With r2SCAN+rVV10, we obtain for the etch step H(g) → H (on the site's neighbour Si), with the surface's Si-Si parted (the first reaction of H• near the Si-Si back bond of (*Si)2(*SiH)SiH; biaxially strained by -2%) on (2×1) Si(100) with one hydrogen atom chemisorbed on each atom of the surface dimers (lateral cell size: 1.14 nm²) (remark: this method missed its lab check on barriers; another bond may react more easily; no saddle was found; semilocal DFT tends to lower or remove radicals' barriers) an activation energy relative to the start of the reaction path of 0.00 eV.
Calculations on the reaction Ge* + 4 Hacac(g) → Ge vacancy holding 4 H + Ge(acac)4(g) at a top Ge atom (originally bonded to 5 O) on uncovered (110) surface of GeO₂ in the rutile structure (in-plane supercell area: 1.43 nm2) with ωB97M-V//r2SCAN+rVV10 (remark: r2SCAN+rVV10 missed its lab check on which materials etch; sensitive to the slab's thickness) yield an overall ΔE per removed atom of -1.29 eV.
Calculations on polar orthorhombic (Pca21) HfO₂ with Al on 3.12% of the cation sites and H on 1.56% of the anion sites (at zero stress, one Hf₃₁AlO₆₃H SQS realization, spatially uniform switching, roles of polar and spacer layers exchanged) with r2SCAN+rVV10 (remark: not checked against measurements; another path to the same state is lower) yield a switching barrier E_b of 93.5 meV per formula unit.
Calculations on an O atom (bonded to 3 Ga; 2.96 Å from the defect) at interstitial H (charge +1; as a hydroxyl; nearest metals Ga at 2.3 Å, In at 2.5 Å, In at 2.5 Å, Ga at 2.6 Å and Ga at 2.8 Å) in amorphous In-Ga-Zn oxide (In:Ga:Zn = 1:4:1) with LAK on r2SCAN geometries (remark: such values missed their lab check; a learned potential made the glass) yield a NQCC C_Q for ¹⁷O of 5.47 MHz.
Calculations on a Zn atom (bonded to 4 O; 2.72 Å from the defect) at an O vacancy holding two H (charge +2; as one H on metal and a hydroxyl; the missing O was bonded to 1 In, 1 Ga and 1 Zn; nearest metals Ga at 1.7 Å, In at 2.3 Å, Zn at 2.4 Å, In at 3.3 Å and Zn at 3.4 Å) in amorphous In-Ga-Zn oxide (In:Ga:Zn = 2:1:2) with HSE06 on r2SCAN geometries (remark: such values missed their lab check; a learned potential made the glass) yield a ⁶⁷Zn NQCC (C_Q) of 10.7 MHz.
With r2SCAN+rVV10 with HSE06 band edges, we obtain for Co on Sb's site in rhombohedral Sb2Te3 (R-3m) (with the pure elements as reservoirs) (remark: an unsure finite-size correction; not checked against measurements) an energy of defect formation with the Fermi level at the gap centre of 0.53 eV and a thermodynamically stable charge state at E_F = E_VBM + E_g/2 of -2 e.
Calculations on gaseous CuC10H21N2 in the saturated vapor over solid Cu2(C10H21N2)2 (C10H21N2 has SMILES CCC(C)N=C(C)[N-]C(C)CC) (molecular solid with C2/c symmetry, 2-formula-unit primitive cell, idealized ordered version of a disordered crystal) with PBE0-D4//rev-vdW-DF2 (remark: the same calculation in rev-vdW-DF2 missed its lab check on differences between like compounds; melting and decomposition are ignored; this method overstates metal-organics' vapor pressures, on average over tenfold; the crystal's structure is less sure, from a coarse mesh; a very soft mode may overstate the entropy and pressure) yield a gas-phase mole fraction at the 1 Torr saturation temperature of 1.1e-21.
With non-spin-polarized r2SCAN+rVV10//rev-vdW-DF2 in VASP, we obtain for the reaction Al(Me-amd)(CH3)* → Al(CH3)* + Me-amd* on NiAl(100) (Me-amd: N,N'-dimethylacetamidinate) (remark: the same calculation in rev-vdW-DF2 missed its lab check; these minima needn't be the lowest) a ΔE‡_fwd relative to the local minimum adjoining the TS on the reactant side of 0.020 eV and a reverse barrier height measured from the first local minimum past the saddle point of 1.076 eV.